Task: estimate the DFT-r2SCAN result for the mercury beryllium telluride HgBeTe2 (space group I-42d).
Answer: electron–phonon contribution to dE_g/dT near 300 K (r2SCAN phonons, no thermal expansion) -0.425 meV/K